{"compound": "RuRhO4", "space_group": "P21/c", "system": "As substituting for O (next to 2 Rh and 1 Ru), 12.5% As", "method": "GGA-PBE", "N(E) within ~0.4 eV of E_F [states/eV per atom]": 0.523}
{"compound": "CaO₄Pd₃", "space_group": "Pm3̄n", "method": "MS2", "N(E) within ~0.4 eV of E_F [states/eV per atom]": 0.143}
{"compound": "HfS₃TeZr", "space_group": "P3m1", "method": "LDA", "N(E) within ~0.4 eV of E_F [states/eV per atom]": 0.210}
{"compound": "LaIrP", "space_group": "I41md", "method": "MS2", "N(E) within ~0.4 eV of E_F [states/eV per atom]": 0.590}
{"compound": "GePd₂Si", "space_group": "Pmc2₁", "method": "GGA-PBEsol", "N(E) within ~0.4 eV of E_F [states/eV per atom]": 0.293}
{"compound": "B2 MgTl", "system": "Sn_{Tl}, 25% Sn doping", "method": "LDA", "N(E) within ~0.4 eV of E_F [states/eV per atom]": 0.418}
{"compound": "MoS₄Ta", "space_group": "P6̄m2", "system": "W_{Mo}, 1-in-4 replacement", "method": "vdW-DF-cx", "N(E) within ~0.4 eV of E_F [states/eV per atom]": 0.334}
{"compound": "Ge3Bi2Te6", "space_group": "Cm", "system": "Al substituting for Ge (site 2 of 3), 1 in 9", "method": "rVV10", "N(E) within ~0.4 eV of E_F [states/eV per atom]": 0.229}
{"compound": "Ir₇Sc₄Si₆", "space_group": "Im3̄m", "method": "r2SCAN+SOC", "N(E) within ~0.4 eV of E_F [states/eV per atom]": 0.423}
{"compound": "CoPd", "space_group": "R3̄m", "method": "LDA", "N(E) within ~0.4 eV of E_F [states/eV per atom]": 1.199, "electron spin polarization in an energy window around E_F [%]": -67.69, "largest single-site spin moment (m_max) [μB]": 1.838, "experimental value": "CoPd (phase not stated): ordered moment = 1.97 μB (for Co, neutron diffraction)"}
{"compound": "S₂Se₂TaW", "space_group": "P6̄m2", "method": "LDA", "N(E) within ~0.4 eV of E_F [states/eV per atom]": 0.388}
{"compound": "A15 SnV₃", "method": "LDA", "remark": "doubtful", "N(E) within ~0.4 eV of E_F [states/eV per atom]": 1.251}
{"compound": "Hf₂N₅Ti₃", "space_group": "I4/mmm", "system": "O_{N} (next to 6 Ti), 20% O doping", "method": "GGA-PBEsol", "N(E) within ~0.4 eV of E_F [states/eV per atom]": 0.418}
{"compound": "Si₄TiZr", "space_group": "Amm2", "system": "neutral V_{Si} (site 2 of 4), 30-atom supercell", "method": "LDA", "N(E) within ~0.4 eV of E_F [states/eV per atom]": 0.298}
{"compound": "AlBe₂GaIr₄", "space_group": "R3̄m", "system": "neutral Be_{Ga}, 32-atom supercell", "method": "r²SCAN", "N(E) within ~0.4 eV of E_F [states/eV per atom]": 0.344}
{"compound": "Au3Ag3Sn2", "space_group": "Amm2", "method": "GGA-PBE", "remark": "doubtful", "N(E) within ~0.4 eV of E_F [states/eV per atom]": 0.309}